DFT results

## tetragonal ordered Cs0.5K0.5NaSe (space group P4mm)
PET-OMAD-S+D3(BJ) (machine-learned potential) results
ΔE_f: -1.15 eV per atom

## tetragonal BaPtSn3 (space group I4mm)
AM05 results
average volume per atom: 26.4 Å³ per atom

## triclinic BaBO3 (space group P1), P = 4.5 GPa
DFT (r2SCAN) results
average volume per atom: 14.1 Å³ per atom

## K2MgGeTe4 (space group I-42m)
PET-OMAD-S (machine-learned potential) results
average volume per atom: 31.9 Å³ per atom

## tetragonal Ga2AlP2As (space group I-4m2), P = 1 GPa
DFT (r2SCAN) results
remark: without LO-TO splitting
ω_max(Γ): 443 cm^-1

## orthorhombic Rb4AuBr3 (space group Cmmm)
hybrid DFT (HSE06) results
calculated band gap: 3.92 eV

## tetragonal IrRh2Al3 (space group P4/mmm)
DFT (PBEsol) results
lowest optical-branch frequency at the BZ center (negative for an imaginary mode): 103.3 cm^-1

## Be2Mg2OTe3 (space group P-4m2)
hybrid DFT (HSE06) results
density: 4.396 g cm⁻³
average nearest-neighbor distance ⟨d_NN⟩: 2.386 Å
cell parameter a: 3.909 Å
c-axis length: 11.50 Å
average distance from the O site to its 4 nearest neighbors: 2.022 Å

## tetragonal GeSi5C6 (space group P-4m2)
hybrid DFT (HSE06) results
calculated band gap: 2.22 eV

## rhombohedral Pd3Si2 (space group R-3m)
MACE-MPA-0 (machine-learned potential) results
remark: without LO-TO splitting
ω_max(Γ): 326 cm^-1

## monoclinic ordered In0.5Ga0.5As (space group Cm), (001) plane strained biaxially by +1.5%, remaining dimensions unchanged
r²SCAN+rVV10 results
E_strained − E_unstrained: 5.188 meV per atom
avg. in-plane stress (+ = tension): 2.123 GPa

## orthorhombic InAg3 (space group Pmmm)
DFT (r2SCAN) results
λ: 0.351
electron MFP at room temperature: 17.23 nm

## rhombohedral Sb, (10-10) in-plane biaxial strain of -1.5%
hybrid DFT (HSE06) results
lowest optical-branch frequency at the BZ center (negative for an imaginary mode): 116.3 cm^-1

## hexagonal Hf4ZnC2S (space group P-6m2), constrained to the Hf4ZnN2S lattice
DFT (PBEsol) results
electronic density of states near the Fermi level (within about 0.2 eV): 0.513 states/eV per atom

## tetragonal ordered Zr0.5Ti0.5GeSb (space group P4mm)
PET-MAD-S 1.6 (machine-learned potential) results
lowest optical-branch frequency at the BZ center (negative for an imaginary mode): 92.73 cm^-1

## monoclinic CaO2 (space group C2/c)
SCAN results
average volume per atom: 12.6 Å³ per atom

## orthorhombic H5NBr2 (space group Imm2)
PET-OMAD-S+D3(BJ) (machine-learned potential) results
remark: without LO-TO splitting
ω_max(Γ): 3131 cm^-1

## BaSrNb2O6 (space group Fm-3m), at 2.5 GPa
hybrid DFT (HSE06) results
lowest optical-branch frequency at the BZ center (negative for an imaginary mode): 96.06 cm^-1

## cubic IrCuAl2 (space group Fm-3m)
HISS results
remark: without LO-TO splitting
ω_max(Γ): 323 cm^-1

## MgAl2O4 (space group Cmcm), +2.25% uniaxial strain along [100], other dimensions held
PET-OMAD-S (machine-learned potential) results
E_strained − E_unstrained: 6.054 meV per atom
σ (uniaxial, tension positive): 9.790 GPa

## Cs2GeCl5Br (space group I4mm)
HISS results
calculated band gap: 3.87 eV

## Fe2Co3Si (space group P-3m1)
HSEsol results
remark: without LO-TO splitting
ω_max(Γ): 330 cm^-1

## orthorhombic TaTiW (space group Imma)
DFT (r2SCAN) results
electronic density of states near the Fermi level (within about 0.2 eV): 0.964 states/eV per atom
directionally averaged bare plasma frequency: 3.471 eV
direction-averaged resistivity scaling figure of merit (ρ_0λ): 11.89 10⁻¹⁶ Ω m²

## monoclinic Ag3AlGa2O6 (space group C2/m)
AM05 results
remark: doubtful: it includes the strain energy of another functional's geometry
mixing energy relative to AgAlO2 and AgGaO2 in the R-3m structure: 4.114 meV per atom

## trigonal Co2SnGe2 (space group P-3m1)
DFT (PBEsol) results
ρλ figure of merit for basal-plane transport: 26.45 10⁻¹⁶ Ω m²
ρ × λ parallel to the c axis: 12.06 10⁻¹⁶ Ω m²
Poisson's ratio (Hill): 0.358
longitudinal sound speed in the polycrystalline material: 4.803 km s⁻¹
transverse wave speed c_T in a polycrystalline solid: 2.257 km s⁻¹
Debye temperature (elastic): 306.6 K

## monoclinic Y3Zn2CdIn6 (space group C2/m)
hybrid DFT (HSE06) results
electronic density of states near the Fermi level (within about 0.4 eV): 0.298 states/eV per atom

## trigonal WHfTiO6 (space group P312)
DFT-LDA results
net magnetic moment μ: 0.14 μ_B/atom

## tetragonal RbAgCaH4 (space group I4mm)
DFT (PBEsol) results
lowest optical-branch frequency at the BZ center (negative for an imaginary mode): -586.8 cm^-1
average ε_∞: 5.046
isotropically averaged refractive index n(λ → ∞): 2.246
birefringence Δn (n_e − n_o): -0.326

## orthorhombic MgGa2S4 (space group Cmcm)
hybrid DFT (HSE06) results
calculated band gap: 0.83 eV

## InGa3PSb3 (space group Amm2), on the lattice of InGa3PAs3
DFT (r2SCAN) results
electronic density of states near the Fermi level (within about 0.2 eV): 0.036 states/eV per atom

## SiTe2 (space group Ibam), +0.75% biaxial strain in the (001) plane
vdW-DF3-opt1 results
lowest optical-branch frequency at the BZ center (negative for an imaginary mode): 46.04 cm^-1

## monoclinic Sb2SSeTe (space group P21/m)
GW (G₀W₀@r²SCAN) results
calculated band gap: 0.41 eV